## monoclinic ordered Hg0.5Zn0.5S0.25Te0.75 (Cm, #8), (010) slab, 6.5 Å thick
HSE12 results
remark: doubtful: it includes the strain energy of another functional's geometry
surface energy: 0.17 J/m2

## cubic MgRhCoSi (F-43m, #216)
PBEsol results
density of states within about 0.2 eV of the Fermi level: 0.450 states/eV per atom
mean Fermi velocity: 3.397 10⁵ m/s
shear modulus (Hill average): 78.16 GPa
Young's modulus (Hill average): 206.2 GPa
elastic constant C11: 279.2 GPa
elastic constant C12: 145.9 GPa

## La2RuN3 (Immm), C substituting for N (next to 2 Ru), 1 in 15
HSE06 results
substitution energy: 1.41 eV

## monoclinic Sr2Mg3Ag2 (C2/m, #12), Au_Mg defect (next to 4 Ag and 2 Mg), on 1 of 12 sublattice sites
MS0 results
remark: doubtful: it includes the strain energy of another functional's geometry
substitution energy: -0.70 eV

## orthorhombic Ta3WRu2 (Imma, #74), (001) slab, 20.1 Å thick
HISS results
density of states within about 0.2 eV of the Fermi level: 0.328 states/eV per atom

## Hf3Fe2Ni (P4/mmm), Co substituting for Ni, 1 in 4
HISS results
density of states within about 0.4 eV of the Fermi level: 0.404 states/eV per atom

## trigonal Ca2PbI6 (P-31m, #162), free-standing 2D crystal, 1-layer-thick film
HISS+SOC results
theoretical smallest direct gap: 3.777 eV

## monoclinic ordered Rb2Se0.25S0.25Te0.5 (P2/m, #10)
WC results
energy of mixing from Rb4SeTe and Rb4STe in the R-3m structure: 0.673 meV/atom

## orthorhombic MgSn2O3 (Pmmn, #59)
HSE06+D3(BJ) results
theoretical widest gap near the Fermi level: 1.511 eV
theoretical gap between filled and empty levels: 1.511 eV

## monoclinic Pb3TiO5 (P21, #4), Li_Pb defect (site 2 of 3), on 1 of 12 sublattice sites
r2SCAN+rVV10 results
remark: doubtful: the result may have an error that comes from the set-up or the analysis
largest spin moment on one atom: 0.189 μB

## trigonal Ti5Co7 (P-3m1, #164)
r2SCAN results
remark: doubtful
magnetic moment: 0.41 μB/atom

## trigonal Ru3Rh2Co5 (P3m1, #156)
PBEsol results
remark: doubtful
lattice constant a: 2.614 Å
lattice constant c: 20.34 Å